First-principles data

With r2SCAN, we obtain for Ti6CoCu (I4/mmm, #139) a ΔH_f of -0.1 eV per atom.

Calculations on Cu7Zn2 (P-62m, #189) with r2SCAN yield a ΔH_f of 0.0 eV per atom.

With r2SCAN, we obtain for Ni2IrZn3 (P-3m1, #164) a ΔH_f of -0.2 eV per atom.

With r2SCAN, we obtain for Zr5HgIn4 (P4/mmm, #123) a ΔH_f of -0.4 eV per atom.